MgCuCl3 in R-3
functional: B3LYP
calculated electronic band gap: 4.77 eV

hafnium gallium germanide Hf6Ga2Ge in P4/mmm, #123
functional: r2SCAN-L
R(589 nm): 57.41 %
refractive index n (λ = 589 nm): 3.644
extinction coefficient k at 589 nm: 3.558
refractive index n (λ = 193 nm): 1.321
extinction coefficient k at 193 nm: 2.132

ReWCr10 intermetallic in P-1, #2, (001)-plane biaxial strain: +3%, cell clamped out of plane
functional: BEEF-vdW
DOS within ~0.4 eV of EF: 0.983 states/eV per atom

silicon ditelluride in P6_3/mmc, #194
functional: rVV10
remark: doubtful
DOS within ~0.2 eV of EF: 0.610 states/eV per atom

Mo15Ru intermetallic in Pm-3m, #221, lattice parameters set to Ta15Ru values
functional: PBEsol
calculated electronic band gap: 0.00 eV

ZrIr3Ga2 intermetallic in P4/mmm, #123, under 5 GPa pressure
functional: r2SCAN
mean atomic volume: 14.7 Å³ per atom

CuInSn6 intermetallic in R-3, #148
functional: r2SCAN
a-axis length: 6.897 angstrom
c: 15.11 angstrom
D_calc: 7.128 g/cm^3
average distance from each atom to its closest neighbor: 2.715 angstrom
shortest bond length from Cu to its first coordination sphere: 2.667 angstrom
maximum distance from Cu to its first-shell neighbors: 2.667 angstrom

copper zinc lead selenide Cu2ZnPbSe4 in I-42m, #121
functional: vdW-DF-cx
formation enthalpy: -0.22 eV per atom